Computed values

[r²SCAN] Sn₃Pt₄ScBa₂ (P4̄m2), 119Sn Mössbauer parameters: ⟨δ⟩ relative to CaSnO₃ or SnO₂ = 1.70 mm/s
[r²SCAN] La3Ir2Sn7 (Cmmm), 119Sn Mössbauer spectrum: ⟨δ⟩ relative to CaSnO₃ or SnO₂ = 1.99 mm/s
[r²SCAN+rVV10] Sn₂SrS₃ (P2₁/c), 119Sn Mössbauer parameters: ⟨δ⟩ relative to CaSnO₃ or SnO₂ = 3.47 mm/s
[r²SCAN] Sn₅La₂ (Cmmm), 119Sn Mössbauer parameters: ⟨δ⟩ relative to CaSnO₃ or SnO₂ = 2.39 mm/s
[r²SCAN] Sn₆V₆Lu (P6/mmm), 119Sn Mössbauer parameters: ⟨δ⟩ relative to CaSnO₃ or SnO₂ = 1.78 mm/s
[r²SCAN] CrTi₃Sn₂P₆O₂₄ (R3), 119Sn Mössbauer parameters: ⟨δ⟩ relative to CaSnO₃ or SnO₂ = 3.93 mm/s
[r²SCAN] Sr2CuGa3Sn4 (P-4m2), 119Sn Mössbauer spectrum: ⟨δ⟩ relative to CaSnO₃ or SnO₂ = 2.13 mm/s
[r²SCAN] Sn₄InCu₃Sr₂ (P4̄m2), 119Sn Mössbauer parameters: ⟨δ⟩ relative to CaSnO₃ or SnO₂ = 1.94 mm/s
[r²SCAN] Nb12RhSn3 (Pmmm), 119Sn Mössbauer spectrum: ⟨δ⟩ relative to CaSnO₃ or SnO₂ = 1.41 mm/s
[r²SCAN] Sn₃ZnBa (I4mm), 119Sn Mössbauer parameters: ⟨δ⟩ relative to CaSnO₃ or SnO₂ = 2.32 mm/s
[r²SCAN] Sn₄Co₃ (C2/m), 119Sn Mössbauer parameters: ⟨δ⟩ relative to CaSnO₃ or SnO₂ = 1.94 mm/s
[r²SCAN] Sn₆Au₂AgPd (P2₁/c), 119Sn Mössbauer parameters: ⟨δ⟩ relative to CaSnO₃ or SnO₂ = 2.44 mm/s